DFT results

ordered Si0.5Ge0.5 (Pmma); PBE; shear modulus (Hill average): 54.99 GPa; Young's modulus (Hill average): 132.2 GPa
ordered Hf0.5Ti0.5GeSi (C2); PET-OMat-S (machine-learned potential); shear modulus (Hill average): 84.47 GPa; Young's modulus (Hill average): 205.7 GPa
Cs2CdF4 (I4/mmm); PBE; shear modulus (Hill average): 13.36 GPa; Young's modulus (Hill average): 35.12 GPa; elastic constant C11: 58.63 GPa; elastic constant C12: 17.27 GPa; elastic constant C13: 19.98 GPa; elastic constant C33: 52.09 GPa
CoPtNi (P3m1); EAM (force field); shear modulus (Hill average): 57.78 GPa; Young's modulus (Hill average): 157.2 GPa; elastic constant C11: 288.2 GPa; elastic constant C12: 155.9 GPa; elastic constant C13: 129.4 GPa; elastic constant C33: 280.6 GPa
ordered Hg0.6Zn0.4Se0.2Te0.8 (Cm); PET-OMat-S+D3(BJ) (machine-learned potential); shear modulus (Hill average): 15.99 GPa; Young's modulus (Hill average): 42.78 GPa; Poisson's ratio (Hill average): 0.337; longitudinal speed of sound in a polycrystal: 3.032 km/s; transverse speed of sound in a polycrystal: 1.502 km/s; elastic Debye temperature: 159.8 K
ordered ZnGe0.5Sn0.25Si0.25N2 (P1); MACE-MPA-0 (machine-learned potential); shear modulus (Hill average): 85.94 GPa; Young's modulus (Hill average): 219.3 GPa; highest zone-centre vibration of the computed cell: 780.0 cm⁻¹
Si4C2SnGe (Pm); MACE-MPA-0 (machine-learned potential); shear modulus (Hill average): 41.61 GPa; Young's modulus (Hill average): 109.3 GPa; highest zone-centre vibration of the computed cell: 604.0 cm⁻¹; energy of mixing from Si2CGe and Si2CSn in the Pmn21 structure: 5.864 meV/atom
ordered Mg0.25Cd0.25Zn0.5O (P3m1); LDA; shear modulus (Hill average): 30.70 GPa; Young's modulus (Hill average): 85.54 GPa; elastic constant C11: 176.9 GPa; elastic constant C12: 109.2 GPa
wolframite InTaO4; PBEsol; shear modulus (Hill average): 71.01 GPa; Young's modulus (Hill average): 188.3 GPa; Poisson's ratio (Hill average): 0.326; longitudinal speed of sound in a polycrystal: 5.776 km/s; transverse speed of sound in a polycrystal: 2.934 km/s; elastic Debye temperature: 426.8 K
WGeSi (Amm2); MACE-MPA-0 (machine-learned potential); shear modulus (Hill average): 159.8 GPa; Young's modulus (Hill average): 389.4 GPa
In3Ga3Te5Se (Pm); SevenNet-l3i5 (machine-learned potential); shear modulus (Hill average): 18.59 GPa; Young's modulus (Hill average): 48.13 GPa; highest zone-centre vibration of the computed cell: 125.9 cm⁻¹; energy of mixing from InGaTe2 and InGaSe2 in the P2/m structure: 3.039 meV/atom; Poisson's ratio (Hill average): 0.294; longitudinal speed of sound in a polycrystal: 3.199 km/s
Hf3SnS5Se2Te (Cm); PET-MAD-S 1.6 (machine-learned potential); shear modulus (Hill average): 26.23 GPa; Young's modulus (Hill average): 65.41 GPa; highest zone-centre vibration of the computed cell: 313.5 cm⁻¹; energy of mixing from Sn4S5Se2Te and Hf4S5Se2Te in the Cm structure: 23.11 meV/atom
BaAu2PbO4 (C2/m); PBE; shear modulus (Hill average): 16.33 GPa; Young's modulus (Hill average): 44.90 GPa
ordered Ba0.5Sr0.5Zr0.5Ti0.5O3 (Pmmm); PBE; shear modulus (Hill average): 93.41 GPa; Young's modulus (Hill average): 234.0 GPa; Poisson's ratio (Hill average): 0.253; longitudinal speed of sound in a polycrystal: 7.119 km/s; transverse speed of sound in a polycrystal: 4.095 km/s; elastic Debye temperature: 565.6 K
K2Na5AgSe4 (Cm); SevenNet-0 (machine-learned potential); shear modulus (Hill average): 11.62 GPa; Young's modulus (Hill average): 29.56 GPa; highest zone-centre vibration of the computed cell: 198.5 cm⁻¹
ordered Al0.25In0.75P (P-43m); r²SCAN; shear modulus (Hill average): 37.99 GPa; Young's modulus (Hill average): 97.25 GPa; energy of mixing from AlP and InP in the F-43m structure: 9.800 meV/atom; Poisson's ratio (Hill average): 0.280; Vickers hardness (empirical estimate): 5.737 GPa; longitudinal speed of sound in a polycrystal: 5.416 km/s